Calculated properties

SevenNet-0+D3(BJ) (machine-learned potential) predicts that Zn<sub>2</sub>NCl [P3m1] ((0001) plane strained biaxially by +2%) has a strain energy of 7.931 meV atom⁻¹ and a ⟨σ<sub>∥</sub>⟩ (tension positive) of 3.614 GPa. DFT-r2SCAN gives ordered Sn<sub>0.5</sub>Si<sub>0.5</sub>O<sub>2</sub> [Cmmm] (uniaxial [100] strain of +1.6%, laterally clamped) a strain energy of 3.936 meV atom⁻¹ and a σ<sub>uniaxial</sub> (tensile > 0) of 8.393 GPa. MACE-MPA-0 (machine-learned potential) gives ScCu<sub>3</sub>In<sub>2</sub>O<sub>6</sub> [C2/m] (+2.4% (001) biaxial strain, out-of-plane dimension fixed) a strain energy of 10.49 meV atom⁻¹ and a ⟨σ<sub>∥</sub>⟩ (tension positive) of 4.790 GPa. DFT (LDA) gives KNO3 phase IV [Pnma] (+1% biaxial strain in the (001) plane) a strain energy of 0.046 meV atom⁻¹ and a ⟨σ<sub>∥</sub>⟩ (tension positive) of 0.370 GPa. DFT (LDA) predicts that Ru2PS2Br [P21] (+2.25% biaxial strain in the (001) plane) (remark: doubtful) has a strain energy of 18.18 meV atom⁻¹. GFN1-xTB (tight binding) predicts that alpha-Si<sub>3</sub>N<sub>4</sub> [P31c] (-1.5% (11-20) biaxial strain, out-of-plane dimension fixed) has a strain energy of 7.236 meV atom⁻¹ and a ⟨σ<sub>∥</sub>⟩ (tension positive) of -7.009 GPa. SevenNet-0 (machine-learned potential) predicts that Hf<sub>5</sub>TaN<sub>6</sub> [Amm2] ((001) plane strained biaxially by +0.8%) has a strain energy of 2.120 meV atom⁻¹ and a ⟨σ<sub>∥</sub>⟩ (tension positive) of 3.671 GPa. DFT-PBEsol predicts that KNbO<sub>3</sub> [P4mm] (uniaxially strained by -0.75% along [110]) has a strain energy of 0.558 meV atom⁻¹ and a σ<sub>uniaxial</sub> (tensile > 0) of -1.896 GPa. PET-OMat-S (machine-learned potential) gives a freestanding sheet of TiMo<sub>3</sub>S<sub>6</sub>Se<sub>2</sub> (in-plane ε<sub>xx</sub> = ε<sub>yy</sub> = +3%) a strain energy of 20.29 meV atom⁻¹ and an avg. in-plane σ<sub>2D</sub> (tension > 0) of 3.366 N/m. PET-OMAD-S (machine-learned potential) gives Sc<sub>2</sub>InN<sub>3</sub> [C2/m] ((001) plane strained biaxially by -0.8%) a strain energy of 1.848 meV atom⁻¹ and a ⟨σ<sub>∥</sub>⟩ (tension positive) of -3.216 GPa. PET-MAD-S 1.6 (machine-learned potential) gives ordered W<sub>0.25</sub>Mo<sub>0.75</sub>N [P6<sub>3</sub>mc] ((0001) plane strained biaxially by -2%) a strain energy of 12.07 meV atom⁻¹ and a ⟨σ<sub>∥</sub>⟩ (tension positive) of -10.12 GPa. SevenNet-0 (machine-learned potential) predicts that rutile VO<sub>2</sub> [P4<sub>2</sub>/mnm] (uniaxially strained by +2.4% along [001]) has a strain energy of 0.018 meV atom⁻¹ and a σ<sub>uniaxial</sub> (tensile > 0) of -0.246 GPa. SevenNet-0 (machine-learned potential) predicts that YScN2 [C2/m] (-0.8% uniaxial strain along [100]) has a strain energy of 0.687 meV atom⁻¹ and a σ<sub>uniaxial</sub> (tensile > 0) of -2.066 GPa. PBE+D3(BJ) predicts that gray selenium (Se) ((0001) plane strained biaxially by -1%) has a strain energy of 0.571 meV atom⁻¹ and a ⟨σ<sub>∥</sub>⟩ (tension positive) of -0.318 GPa. GFN1-xTB (tight binding) gives SnSi<sub>2</sub>Ge<sub>3</sub> [Imm2] (+2.4% (001) biaxial strain, out-of-plane dimension fixed) a strain energy of 13.59 meV atom⁻¹ and a ⟨σ<sub>∥</sub>⟩ (tension positive) of 3.493 GPa. DFT-PBEsol predicts that WZ InP (uniaxial [0001] strain of +3.6%, laterally clamped) has a strain energy of 12.80 meV atom⁻¹ and a σ<sub>uniaxial</sub> (tensile > 0) of 4.373 GPa.